First-principles data

Task: estimate the DFT-r2SCAN result for a Zn atom (bonded to 3 O and 1 H; to 4 O without the defect; 1.66 Å from the defect) at interstitial H (charge -1; as H on metal; nearest metals Zn at 1.6 Å, Zn at 1.7 Å, Zn at 2.7 Å, Zn at 2.7 Å and Zn at 2.8 Å) in amorphous In-Zn oxide (In:Zn = 1:5) (remark: such values missed their lab check; a learned potential made the glass; usually not the lowest form at this charge).
Answer: electric quadrupole interaction constant C_Q(⁶⁷Zn) 20.2 MHz and electric-field-gradient (EFG) asymmetry η 0.63

Task: estimate the LAK on r²SCAN geometries result for an In atom (with a share of the trapped electrons; neighbours O at 2.16, 2.18, 2.26, 2.33 and 2.62 Å; nearest metal In at 2.76 Å; 2.53 Å from the defect) at interstitial H (charge -1; as a hydroxyl; nearest metals In at 2.5 Å, In at 2.6 Å, In at 2.6 Å, In at 2.7 Å and In at 3.0 Å) in amorphous InZnO_x (In/Zn = 5/1) (remark: such values missed their lab check, which had only other elements; a learned potential made the glass; it may ionize in a larger cell; metals trap two of the electrons, and in HSE06 such forms are almost never as stable as charge +1; includes a lasting rearrangement of the glass).
Answer: ¹¹⁵In quadrupolar coupling constant C_Q -326 MHz and electric-field-gradient (EFG) asymmetry η 0.35

Q: What does r²SCAN+rVV10 on rescaled rev-vdW-DF2 geometries give for Sb substituting for one Si atom at a depth of 3.2 Å in Si-terminated Mo3Si(110) (remark: the same calculation in rev-vdW-DF2 missed its lab check on pure metals)?
A: The substitution energy of Sb for Si (Sb referenced to gas-phase SbH3 minus 3/2 H2, Si to solid Si) is 0.48 eV.

Task: estimate the rev-vdW-DF2 result for an ordered monolayer of the sulfonic acid C10H5F17O3S (R-SO3H → RSO3* + H*, R = 1H,1H,2H,2H-perfluorodecyl, H* on a surface anion) on clean (001) surface of monoclinic WO3 (1.84 molecules per nm², 1 per cell) (remark: this kind of calculation missed its lab check; such tilts were far too large; protons moved, so the layer isn't quite the equation's product).
Answer: inclination of the molecular tails to the surface normal 65 °

Task: estimate the rev-vdW-DF2 result for gaseous Mg(C2H12B2N)2(thf) (C2H12B2N has SMILES [BH3-][N+]([BH3-])(C)C) (from the crystal with space group Cc, 2 formula units per primitive cell).
Answer: molecular dipole moment 3.93 D, average magnesium–oxygen bond length 2.070 Å and average magnesium–boron bond length 2.510 Å

Q: What does r²SCAN+rVV10 give for the removal of one surface atom as CuI2(g) on I-covered Cu(111) at a coverage of 4.6 I atoms/nm², starting from the clean surface (0.66 nm² cell) (remark: not checked against measurements; an upper bound)?
A: The lowest removal energy found among the sites, with any ligands supplied by the surface is 5.65 eV.

Q: What does transition-state theory on PBE0-D3(BJ) give for the gas-phase reaction Mg(nPr)2 → MgH(nPr) + propene (remark: not checked against measurements)?
A: The lg(k∞/s⁻¹) at T = 200 °C is -0.8, the lg(k∞/s⁻¹) at T = 300 °C is 1.7 and the lg(k∞/s⁻¹) at T = 400 °C is 3.5.

Q: What does r²SCAN+rVV10 give for Si-substituted Pca2₁ HfO2, 6.25% of cation sites ((111) film at 0% biaxial strain, one quasi-random Hf30Si2O64 cell, single domain, axis 1 the long one and 3 along the polarization as counted from fluorite) (remark: not checked against measurements)?
A: The d33,f (clamped film, out-of-plane) is -2.74 pm/V.

Q: What does PBEsol + transition-state theory with r²SCAN vibrations give for the W atom adsorbed on the (321) surface of bcc W (ideal cut) (remark: the same calculation in r2SCAN missed its lab check)?
A: The log10[D_d (cm²/s)] along [-111] at T = 300 °C is -10.6, the lg(δD) for surface mass transport along [-111], δD in cm³/s, T = 100 °C is -33.3, the lg(δD) for surface mass transport along [-111], δD in cm³/s, T = 300 °C is -25.1 and the lg(δD) for surface mass transport along [-111], δD in cm³/s, T = 400 °C is -22.9.

Task: estimate the LAK ΔSCF on r²SCAN geometries result for a Ga atom (neighbours O at 1.84, 1.86, 1.86 and 1.89 Å; nearest metal Ga at 3.00 Å) in amorphous InGaO_x (In/Ga = 1/5) (defect-free, quenched sample 2) (remark: not checked against measurements; a learned potential made the glass).
Answer: Ga 2p BE shift vs. mean Ga BE of the defect-free film 0.11 eV

Q: What does PBE0-D3(BJ)//ωB97X-D3(BJ) give for the gas-phase DI process GeH2(NH3) + e⁻ → NH3 + [GeH2]⁺ (loosely bound adduct of its fragments) + 2 e⁻ (remark: not checked against measurements)?
A: The thermodynamic threshold energy at 0 K is 9.78 eV.

Q: What does RPBE//rev-vdW-DF2 give for CHOH on a NiSi(010) surface terminated by both Ni and Si atoms (indexed with b < a < c) (remark: the same calculation in rev-vdW-DF2 missed its lab check)?
A: The formation energy referenced to gas-phase CH4, H2O and H2 is 1.76 eV.

Task: estimate the r²SCAN+rVV10 result for pentakis(dimethylamido)tantalum adsorbed on a full inhibitor layer of bis(dimethylamino)dimethylsilane (bound by SiMe2(NMe2)2 + H* → SiC4H12N* + C2H7N; 2.1 per nm²) on amorphous SiO2 with 4.1×10¹⁴ OH/cm² (1.45 nm² cell) (remark: one patch of a glass that a learned potential made; the slab has a lower form).
Answer: shortest H(molecule)–H(inhibitor) distance 2.17 Å, z(Ta, precursor) − z(top heavy atom, undisturbed layer) 2.4 Å and total Bader charge of the adsorbed molecule 0.01 e

Task: estimate the DFT-PBEsol result for an isolated Ru adatom on Ru(0001) with 0.25 ML of Ga substituted into the surface layer (remark: not checked against measurements; functionals disagree on its spin; the added element's arrangement is assumed).
Answer: lowest hopping diffusion barrier 0.803 eV

Task: estimate the DFT-PBEsol result for Ca-doped polar orthorhombic HfO2 (Pca2₁) with Ca on 3.12% of cation sites and charge-compensating vacancies on 1.56% of O sites ((001) film at +2% biaxial strain, one quasi-random Hf31CaO63 cell, uniform polarization reversal with oxygen crossing the cation planes, through Pbcm) (remark: the same calculation in r2SCAN+rVV10 missed its lab check; real films switch at far lower fields).
Answer: E_c,int from the path's maximum slope, forward direction 17.7 MV/cm and intrinsic switching field from the maximum slope of the energy path, backward 17.6 MV/cm

Q: What does harmonic transition-state theory on r²SCAN+rVV10//rev-vdW-DF2 give for the reaction tmeda* → CH3N(CH3)CH2CHN(CH3)CH3* + H* on Si-terminated NiSi2(111) (tmeda: tetramethylethylenediamine) (remark: the same calculation in rev-vdW-DF2 missed its lab check on barriers; the barrier may be too low, as DFT didn't follow the whole path)?
A: The log10 of the forward rate coefficient in s⁻¹ at 200 °C is -0.6, the log10 of the forward rate coefficient in s⁻¹ at 300 °C is 2.1, the log10 of the forward rate coefficient in s⁻¹ at 400 °C is 4.0, the log10 of the reverse rate coefficient in s⁻¹ per surface site at 300 °C, for unit coverages of the reacting species is 1.6 and the log₁₀ of the surface reaction probability per collision from the gas phase at 300 °C is -2.7.